According to RPBE on r2SCAN geometries, platinum diffusing by the vacancy mechanism in OsAl (Pm-3m) (substitutional on the Os site, paired with V_Os) (remark: not checked against measurements; an upper bound; activation energies built on it missed their lab check) has a migration energy for three-dimensional diffusion of 2.92 eV and an energy of the highest solute–vacancy exchange transition state above the lowest-energy solute–vacancy pair of 2.46 eV.

At the rev-vdW-DF2//r2SCAN+rVV10 level, the reaction Y* + F* + CH4(g) → Y(CH3)* + HF(g) at the added Y atom (originally bonded to 6 F) on YF3(010) with a single YF3 unit added (1.66 nm² surface cell) (remark: not checked against measurements) shows a ligand uptake energy (negative = exothermic) of 2.75 eV.

According to RPBE//r2SCAN+rVV10, the reaction N-AlMeCl* + NH2 → N-AlCl(NH2)* + Me (ligand's substitution by a radical; following N-H* + AlMe2Cl → N-AlMeCl* + CH4; the grafted Al is bonded to one N and one NH2 of the surface) on AlN(10-10) passivated with one NH2 group per top-layer Al and one H atom per top-layer N (0.93 nm² supercell) (remark: not checked against measurements; no other adsorption site was searched) has an E(pre-reaction complex) − E(surface) − E(gas-phase reactant) of -0.01 eV.

At the PBEsol on HSE06 geometries level, a Si dangling bond (backed by three Si, a centre of the Pb family) (charge 0; spin moment 1 μB; 1.1 Å into the Si from the interface; nearest its centre are Si at 0.0 Å, Si at 2.3 Å and Si at 2.3 Å) in a stack of SiO2-on-silicon system with (111) substrate orientation (remark: atoms' shifts narrowly missed their lab check; one small model of the interface) shows an initial-state contribution to the defect-induced Si 2p binding-energy shift ΔEB, averaged over 2 atoms at a distance of 3.8 Å from the defect center of 0.00 eV, an initial-state contribution to the defect-induced Si 2p binding-energy shift ΔEB, averaged over 4 atoms at a distance of 3.9 Å from the defect center of 0.00 eV and a defect-induced initial-state O 1s core-level shift for one atom 3.9 Å from the defect center of -0.02 eV.

According to rev-vdW-DF2, CH3CH2OH(ads) on Ru(0001) at a preadsorbed p-cymene coverage of 0.6 nm⁻² (1.59 nm² cell, cymene: p-cymene) (remark: this method missed its lab check on clean surfaces) has a chemisorption or physisorption energy (negative if bound) of -0.74 eV.

At the r2SCAN+rVV10 level, the reaction Si-O + HCl → Si-Cl + H-O of one molecule with one Si-O bond in amorphous SiOₓ with x = 1.5 (modelled as Si44O66) (at one 1.66 Å bond picked for a low transition state, with the attacked Si bonded to 3 O and 1 Si, and the leaving O to 2 Si at an angle of 121° to the bond, in the product) (remark: the glass is a bond-switching model) shows a Si–O distance (attacked atom to leaving atom) of 3.52 angstrom, a distance between the attacked Si and the Cl of the molecule of 2.09 angstrom, a Cl(molecule)–H(transferred) distance of 2.12 angstrom and a leaving O–transferred H separation of 0.97 angstrom.

At the rev-vdW-DF2 level, the band of the O-H stretch of weakly hydrogen-bonded OH bonded to Si (the higher in wavenumber of 2 such; 2 modes per cell) at the reacting site before the step O-SiMe3* + Al2Me6 → O-Al2Me5* + SiMe4 (earlier: SiMe3(NMe2) binds at O-H and loses NMe2 as HNMe2) on (101)-oriented alpha-cristobalite SiO2 with 4.9 Q3 Si-OH surface sites per nm² (cell area 1.6 nm²) shows a mean length of the bonds involved in the stretch of 0.977 angstrom.

At the HSE06 hybrid DFT level, a pair made of substitutional zirconium on the yttrium site and substitutional silicon on the yttrium site in C-type yttrium(III) oxide (energetically preferred configuration in each charge state) (remark: the pair may not be bound; not checked against measurements) shows a shift of the defect formation energy on -1.5% hydrostatic volume change, q = +2, Fermi level pinned at the valence band maximum of -262 meV, a shift of the defect formation energy on +1.5% hydrostatic volume change, q = +2, Fermi level pinned at the valence band maximum of 242 meV, a change in defect formation energy at -2% biaxial strain in the (001) plane, most favorable orientation, charge state +2, Fermi level at the VBM of -378 meV, a change in defect formation energy at +2% biaxial strain in the (001) plane, most favorable orientation, charge state +2, Fermi level at the VBM of 308 meV, a formation energy at -1% strain under [110] uniaxial stress relative to the unstrained crystal, charge state +2, energetically most favourable orientation, Fermi level at the valence band maximum of -90 meV and a formation energy at +1% strain under [110] uniaxial stress relative to the unstrained crystal, charge state +2, energetically most favourable orientation, Fermi level at the valence band maximum of 30 meV.

At the r2SCAN+rVV10 with HSE06 band edges level, substitutional bismuth on the indium site in In3AlAs4 (P-43m) (alloy with ordered site occupancies) (remark: spin-orbit coupling matters here, and is left out) shows a transition level ε(+/0) measured from the VBM of 0.68 eV and a transition level ε(+/0) measured down from the CBM of 0.36 eV.

At the HSE06 hybrid DFT level, substitutional La at the Al site in amorphous Al2O3 between two Ru(0001) electrodes (in a-Al2O3, 4.1 Å from the outermost atomic plane of the electrode at interface 1, coordinated by 5 O, 10.5×10¹³ cm⁻²) (remark: one site in one model; the defect moves or rebonds away from this site; run without spin; a hybrid's energy for a metal is a doubtful reference; not checked against measurements) shows a formation energy at the electrode's Fermi level (against double hcp La and fcc Al) of -1.02 eV.

According to r2SCAN meta-GGA, a pair made of substitutional yttrium on the germanium site and substitutional silicon on the germanium site in α-quartz germanium oxide (charge -1, C1 symmetry, local vibrational mode: the 4th highest of 7, in a phonon gap) (remark: its lab check passed, but had no case like this; the structure may be metastable in r2SCAN; may lie within the host's longitudinal optical band) has a harmonic wavenumber ν̃ of 638 cm^-1 and a harmonic LVM frequency ω with ³⁰Si instead of ²⁸Si as the defect Si atom of 632 cm^-1.

According to RPBE//rev-vdW-DF2, the reaction Br2* → 2 Br* on Mo/Si-terminated tetragonal MoSi2(110) (remark: no saddle, as the path falls straight to the products; a reactant or product has no intact minimum) has a barrier along the proposed path, relative to the gas-phase reactant of -1.07 eV.

According to HISS, the F_O defect in amorphous InGaZnO4 with a low mass density of 5.24 g cm⁻³ (relative to half a molecule each of F2 and O2, electron chemical potential at the CBM, O site with original nearest neighbours Ga at 1.86, 1.90 Å and Zn at 2.03, 2.27 Å) (remark: a learned potential made the glass; not checked against measurements; one site in one model; includes a lasting rearrangement of the glass) has a formation energy in charge state +1 of 0.10 eV.

At the rev-vdW-DF2 level, an ordered monolayer of the phosphonic acid C12H11O3P (R-PO(OH)2 → RPO3H* + ½ H2, R = biphenyl-4-yl) on bare Au(111) (remark: not checked against measurements; without the herringbone reconstruction; a small difference, which magnifies errors) shows a reaction energy per additional molecule as coverage goes from 3.43 to 3.92 nm⁻² (negative if favourable) of -1.4 eV and a reaction energy per additional molecule as coverage goes from 3.92 to 4.58 nm⁻² (negative if favourable) of -1.7 eV.

At the r2SCAN on HSE06 geometries level, a pair made of substitutional vanadium on the silicon site and substitutional fluorine on the carbon site in 4H-carborundum (P63mc) (4H polytype, charge -1, spin 3/2, on the hexagonal site of Si and the quasi-cubic site of C, about Cs symmetry, nucleus: C with 4 Si at 1.88 to 1.93 Å, 3.45 Å from the atom with the most spin, mean of 2 alike) (remark: in a test radical the isotropic part was over 25% off the all-electron value) shows a carbon-13 contact hyperfine coupling of 13.6 MHz and a b(¹³C) (where A∥ = a + 2b) of 1.52 MHz.

At the PBE0-D3(BJ)/SMD//B3LYP-D4 level, the aqueous cleavage of the Si-O bond of Si(OH)3-OGe(OH)3 (a cluster model of SiGe's oxide) by HF with H3PO4 (1 M pre-complexed etchant, +3 explicit H2O, associative route) (remark: this method missed its lab check; the change with temperature is unreliable) shows a log10 of the reaction rate per bond in 1/s from the Eyring equation at 80 °C with the preassociated etchant complex at 1 M of 2.9 and a log10 of the reaction rate per bond in 1/s from the Eyring equation at 160 °C with the preassociated etchant complex at 1 M of 2.3.

According to RPBE//rev-vdW-DF2, the reaction AlH(CH3)2* → Al(CH3)2* + H* on Al-terminated γ-TiAl(110) precovered with 8.8 Cl per nm² (surface cell area 1.37 nm²) (remark: the layer has a lower arrangement that the search missed; the surface itself rearranges; counts from the reactant's rearranged layer; the top may be too high, as its layer is in a higher form than the reactant's; the search may have missed a lower arrangement of the layer; may include a further rebuilding of the surface; the layer is metastable; it binds differently on the clean surface) has a difference in gas-referenced transition-state energy between the covered and clean surfaces (covered − clean) of 0.72 eV.

According to r2SCAN meta-GGA, Zr migration by the vacancy mechanism in TaSi2 (P6222) (on Ta's site, paired with a vacancy of Ta) has a QTAIM charge of Zr in the ground-state configuration of 1.35 e, a magnetic moment of Zr in the lowest-energy state of 0 μB, a relaxation volume in the lowest-energy state of 1.2 Å3, a minimum Zr-Si distance in the ground state of 2.64 angstrom and a minimum Zr-Ta distance in the ground state of 3.22 angstrom.

At the r2SCAN meta-GGA level, Be+Zr co-substituted AlN in the zinc blende structure (cation site fractions: Be 25%, Zr 25%) (zero pressure, one Al24Be12Zr12N48 SQS) (remark: not checked against measurements) shows an energy relative to the rock salt phase of -114.5 meV per formula unit.

At the r2SCAN meta-GGA level, Si substituting for Al at the coincidence interface of Al3Sc(111) with Si-terminated 3C-SiC(111) (substituting on the most open Al site, one solute atom per 1.16 nm², matched at 4:13 surface cells, rotated by 13.9°, SiC strained by 4.1% and 4.1%) (remark: not checked against measurements; an idealized interface, with no sites tried inside the SiC) shows a segregation energy from substitutional solution in the Al3Sc bulk (negative when the solute is bound) of -0.06 eV.

At the optB88-vdW//rev-vdW-DF2 level, Si3H8* + F* → SiH3SiH2SiH2* + HF* on NbSi2(10-12) (Si termination, precovered with 16.3 F per nm²) (surface cell area 1.53 nm²) (remark: the same calculation in rev-vdW-DF2 missed its lab check on clean surfaces' barriers; the surface itself rearranges; the layer rearranges into a lower form than its reference; it may split as it lands; the layer rearranges into a higher form than its reference, and a lower one may exist; the layer has a lower arrangement that the search missed; may include a further rebuilding of the surface) shows an E_act vs. separately adsorbed reactants of 2.10 eV.

At the HSE06 hybrid DFT level, a near-interface carbon interstitial in SiO2/4H-SiC(1-100) (6.2 Å deep in the 4H-SiC at interface 2, +2 charge state bonded to 1 C + 2 Si, -2 charge state bonded to 4 Si) (remark: one site in one model; its depth differs with its charge; this method missed its lab check) shows a Hubbard U of the defect level, U_eff, with q = 0 as the middle charge state of 0.77 eV.

At the HSE06 ΔSCF on r2SCAN+rVV10 geometries level, an N atom (in C4H13N2OSn; bonded to 2 C and Sn) of the adsorbed product of the step O-Sn(NMe2)3* + H2O → O-Sn(NMe2)2(OH)* + HNMe2 (earlier: Sn(NMe2)4 binds at O-H and loses NMe2 as HNMe2) on (010) β-Ga2O3 hydroxylated to 5.8 bridging and 5.8 terminal OH/nm² (coverage = 0.73/nm2) (remark: its lab check passed, but had no case like this; the product may have lower forms) shows a N 1s binding energy (referenced to the vacuum level of the adsorbate-free surface, calibrated to one measured line) of 403.21 eV.

According to r2SCAN ΔSCF on HSE06+D3(BJ) geometries, a Hf atom (bonded to 5 O at 2.00 to 2.29 Å and 1 Hf at 3.79 Å; 2.0 Å from the defect's centre; 5.5 Å into the amorphous HfO2 from the interface) at an O vacancy (charge 0; 4.2 Å into the amorphous HfO2 from the interface) in a stack of amorphous HfO2 on monolayer MoS2 (remark: atoms' shifts narrowly missed their lab check; one small model of the interface; the frozen core made Hf's shifts 21% too large in test molecules) has a Hf 4f core-level shift (CLS) referenced to the same atom in the defect-free cell of -0.48 eV.